Computed values

Co3NiSi4 (R3) (biaxial ε∥ = +2%, (11-20) plane) was studied in DFT (LDA), where its density of states within about 0.2 eV of the Fermi level equals 0.403 states/eV per atom, its energy relative to the unstrained cell equals 10.90 meV/atom and its mean in-plane stress, positive in tension equals 8.072 GPa.
Y2CuO4 (I4/mmm) (under an applied pressure of 8 GPa) was studied in DFT (LDA) (remark: doubtful), where its density of states within about 0.2 eV of the Fermi level equals 0.096 states/eV per atom.
Within DFT-PBEsol, Mn3Fe3Ge2 (R-3m) (remark: doubtful) is found to have a density of states within about 0.2 eV of the Fermi level of 0.677 states/eV per atom, a spin polarisation near the Fermi level of 58.26 % and a largest spin moment on one atom of 2.487 μB.
Cu6GaSi (Pmm2) was studied in PBEsol+D3(BJ), where its density of states within about 0.2 eV of the Fermi level equals 0.271 states/eV per atom.
NiAgCu2 (P2) (+4.5% equibiaxial strain in (001), other strain components zero) was studied in DFT-PBEsol, where its density of states within about 0.2 eV of the Fermi level equals 0.575 states/eV per atom, its energy relative to the unstrained cell equals 51.91 meV/atom and its mean in-plane stress, positive in tension equals 12.98 GPa.
Sc2CuS3Se (P-6m2) (-1.5% uniaxial deformation along [11-20]) was studied in PBE+D3(BJ), where its density of states within about 0.2 eV of the Fermi level equals 0.324 states/eV per atom, its spin polarisation near the Fermi level equals -42.77 %, its largest spin moment on one atom equals 0.145 μB, its energy relative to the unstrained cell equals 1.316 meV/atom and its uniaxial stress, positive in tension equals -1.364 GPa.
NbWMoS6 (Cm) (biaxial ε∥ = +3%, (010) plane) was studied in PBE+D3(BJ), where its density of states within about 0.2 eV of the Fermi level equals 0.337 states/eV per atom, its energy relative to the unstrained cell equals 12.46 meV/atom and its mean in-plane stress, positive in tension equals 3.800 GPa.
tetragonal BaFe2As2 (under uniaxial strain of +1.6% in the [001] direction, other dimensions fixed) was studied in DFT-PBEsol, where its density of states within about 0.2 eV of the Fermi level equals 0.654 states/eV per atom, its energy relative to the unstrained cell equals 1.476 meV/atom and its uniaxial stress, positive in tension equals 1.494 GPa.